DFT results

GFN1-xTB (tight binding) run on GeC [P-4m2] finished: DOS within ~0.2 eV of EF = 0.296 states/eV per atom
r²SCAN run on Rb2LiCdF6 [No. 225], +1% biaxial strain in the (001) plane, other dimensions held finished: DOS within ~0.2 eV of EF = 0.739 states/eV per atom, strain energy = 0.524 meV per atom, mean in-plane normal stress in the tension-positive convention = 1.028 GPa
GGA-PBEsol run on YCu2AlGe [I4mm], at 5 GPa finished: DOS within ~0.2 eV of EF = 0.313 states/eV per atom
LDA run on Cd4IrAuIn2 [P-6m2] finished: DOS within ~0.2 eV of EF = 0.250 states/eV per atom
GGA-PBEsol run on Ru3Al4 [No. 166] finished: DOS within ~0.2 eV of EF = 0.479 states/eV per atom
GGA-PBEsol run on NiAg2CuIn2 [No. 156] finished: DOS within ~0.2 eV of EF = 0.323 states/eV per atom
BEEF-vdW run on HfTaAl [No. 194] finished: DOS within ~0.2 eV of EF = 0.382 states/eV per atom, G_Hill = 75.78 GPa, E_VRH = 193.9 GPa, second-order elastic constant C11 = 257.0 GPa, second-order elastic constant C12 = 119.6 GPa, second-order elastic constant C13 = 58.21 GPa
LDA run on Nb6Cr2Sn [No. 44], +3% biaxial strain in the (001) plane, other dimensions held finished: DOS within ~0.2 eV of EF = 1.107 states/eV per atom
HSE06 run on TaIr2Co [Ama2] finished: DOS within ~0.2 eV of EF = 0.350 states/eV per atom, G_Hill = 181.8 GPa, E_VRH = 461.2 GPa, Poisson's ratio νH in the Hill approximation = 0.269, longitudinal acoustic velocity (polycrystalline average) = 5.527 km/s, aggregate shear-wave velocity VS = 3.109 km/s
GGA-PBEsol run on Zr2Nb5 [No. 139] finished: DOS within ~0.2 eV of EF = 1.509 states/eV per atom
HSE06 run on Ca6Cd2N [No. 225] (remark: doubtful) finished: DOS within ~0.2 eV of EF = 0.580 states/eV per atom
r²SCAN run on quaternary Heusler MnFeCoGa [F-43m], +1.5% biaxial strain in the (001) plane, other dimensions held finished: DOS within ~0.2 eV of EF = 0.680 states/eV per atom, avg. Fermi velocity vF = 3.386 10⁵ m/s, spin polarisation of the electronic states near the Fermi level = -42.47 %, maximum local spin moment = 3.314 μB, strain energy = -10.97 meV per atom
r²SCAN run on Ti5Mo4 [No. 164], +1.2% biaxial strain in the (10-10) plane finished: DOS within ~0.2 eV of EF = 1.123 states/eV per atom, strain energy = 3.225 meV per atom, mean in-plane normal stress in the tension-positive convention = 2.302 GPa
HSE06 run on Li3PdGa2Al3 [No. 189] (remark: doubtful) finished: DOS within ~0.2 eV of EF = 0.247 states/eV per atom
r²SCAN run on BaCdZnBi2 [No. 36] finished: DOS within ~0.2 eV of EF = 0.189 states/eV per atom
GGA-PBEsol run on Co5Ru4 [No. 139] finished: DOS within ~0.2 eV of EF = 1.243 states/eV per atom, spin polarisation of the electronic states near the Fermi level = -6.35 %, maximum local spin moment = 0.352 μB
BLYP run on RuCo3CuAl3 [P4mm] finished: DOS within ~0.2 eV of EF = 0.643 states/eV per atom, spin polarisation of the electronic states near the Fermi level = -31.04 %, maximum local spin moment = 1.600 μB
LDA run on MgLa2NiIn [P4/mmm], +3% shear strain between [110] and [001] finished: DOS within ~0.2 eV of EF = 0.812 states/eV per atom
GGA-PBEsol run on LaAg3AuSi2 [No. 38] (remark: doubtful: the k-mesh, or the interpolation on it, may be too coarse) finished: DOS within ~0.2 eV of EF = 0.319 states/eV per atom
HSE06 run on Re2Co2Pd2GaAl [P-4m2] finished: DOS within ~0.2 eV of EF = 0.405 states/eV per atom, spin polarisation of the electronic states near the Fermi level = 12.68 %, maximum local spin moment = 1.909 μB
GGA-PBEsol run on USbBi [P4/nmm], +2.4% biaxial strain in the (100) plane finished: DOS within ~0.2 eV of EF = 2.592 states/eV per atom, spin polarisation of the electronic states near the Fermi level = 85.02 %, maximum local spin moment = 1.956 μB, strain energy = 7.444 meV per atom, mean in-plane normal stress in the tension-positive convention = 2.013 GPa
r²SCAN run on Sr3In2Ge4 [No. 12], on the lattice of Ba3In2Ge4 finished: DOS within ~0.2 eV of EF = 0.089 states/eV per atom
BEEF-vdW run on Pd4CuAu [No. 12] finished: DOS within ~0.2 eV of EF = 1.411 states/eV per atom
r²SCAN run on Co2Zn2GaSn [Amm2] finished: DOS within ~0.2 eV of EF = 0.503 states/eV per atom
r²SCAN run on Lu2NO [R-3m], on the lattice of Sc2NO finished: DOS within ~0.2 eV of EF = 0.192 states/eV per atom, avg. Fermi velocity vF = 9.706 10⁵ m/s
LDA run on MgTi3Ru4 [No. 166], +2% biaxial strain in the (0001) plane, other dimensions held finished: DOS within ~0.2 eV of EF = 0.704 states/eV per atom
LDA run on W3Ir [No. 223] finished: DOS within ~0.2 eV of EF = 0.987 states/eV per atom
r²SCAN run on Y2Zr2Rh3 [No. 166], +1% biaxial strain in the (0001) plane, other dimensions held finished: DOS within ~0.2 eV of EF = 0.530 states/eV per atom, strain energy = 2.760 meV per atom, mean in-plane normal stress in the tension-positive convention = 2.294 GPa
vdW-DF3-opt2 run on Hg3WN4 [No. 121] finished: DOS within ~0.2 eV of EF = 0.175 states/eV per atom
r²SCAN run on Nb5Pd [No. 123] finished: DOS within ~0.2 eV of EF = 1.014 states/eV per atom
GGA-PBEsol run on B2 ScRu [No. 221] finished: DOS within ~0.2 eV of EF = 0.959 states/eV per atom, avg. Fermi velocity vF = 5.120 10⁵ m/s, G_Hill = 57.40 GPa, E_VRH = 153.5 GPa, second-order elastic constant C11 = 257.0 GPa, second-order elastic constant C12 = 106.7 GPa [experimental value: Young's modulus = 155 GPa (B2)]
PBEsol+SOC run on Mg2Sc2Co [No. 139], at 4 GPa (remark: doubtful: the k-mesh, or the interpolation on it, may be too coarse) finished: DOS within ~0.2 eV of EF = 0.543 states/eV per atom, maximum local spin moment = 0.604 μB